DFT results

According to r²SCAN, the (10-10) surface plane of Nb2CoAl3 (P6_3/mmc, no. 194) (4.4 Å thick film) has a density of states within about 0.2 eV of the Fermi energy of 0.616 states/eV per atom, a spin polarization near the Fermi level of 11.90 % and a largest on-site spin moment of 0.944 μ_B.
According to PBEsol, the (1 0 1) surface plane of Ti3FeIr2 (P4/mmm, no. 123) (14.0 Å thick film) has an electron work function of 3.79 eV.
At the r²SCAN level, Mo12CoIr3 (Fm-3, no. 202) shows a magnetization M of 0.21 μB per atom.
According to LDA, ZrGeO4 (I4_1/amd, no. 141) has a calculated band gap of 4.15 eV.
At the PBEsol level, Ti3V (Cmcm, no. 63) shows an average volume per atom of 15.7 Å3/atom.
According to r²SCAN+rVV10, the (311) surface of CaF2 (Fm-3m) (11.5 Å film) has a calculated band gap of 6.44 eV. As measured, bulk CaF2 (Fm-3m) has a band gap of 12.0 eV (approximate value).
At the r²SCAN+rVV10 level, the (11-20) surface plane of Ca2Cu3 (P-3m1, no. 164) (8.2 Å thick film) shows a density of states within about 0.2 eV of the Fermi energy of 0.541 states/eV per atom.
According to MS-PBEl, a substitutional Hf impurity at the Ta site (site 1 of 2) in TaIr (Pmma, no. 51) (1 out of 12) (remark: doubtful: it includes the strain energy of another functional's geometry) has an energy of substitution of -0.30 eV.